When BaSrMg3O5 (space group Imm2) is calculated with HSE06 (remark: doubtful: it includes the strain energy of another functional's geometry), the mixing energy relative to Sr₂Mg₃O₅ and Ba₂Mg₃O₅ in the Immm structure is 10.93 meV/atom.